DFT results

| crystal | space group | system | method | result |
|---|---|---|---|---|
| B2 plutonium monoselenide | - | - | DFT-PBEsol | average DOS within approximately ±0.4 eV of the Fermi level 2.273 states/eV per atom; spin polarization near E_F 93.46 %; maximum spin magnetic moment on a single atom 5.269 μB |
| Sc4Ru7Ge6 | Im-3m, #229 | iridium dopant on a ruthenium site (6-fold site), 1-in-14 replacement | DFT-PBEsol | average DOS within approximately ±0.4 eV of the Fermi level 0.717 states/eV per atom |
| Pt5TlP | P4/mmm, #123 | neutral antisite thallium on the phosphorus sublattice, periodic cell with 28 atoms | DFT-HSE06 | average DOS within approximately ±0.4 eV of the Fermi level 0.243 states/eV per atom |
| LaIrSbO | P4/nmm, #129 | neutral antisite antimony on the iridium sublattice, periodic cell with 32 atoms | DFT-PBEsol | average DOS within approximately ±0.4 eV of the Fermi level 0.303 states/eV per atom |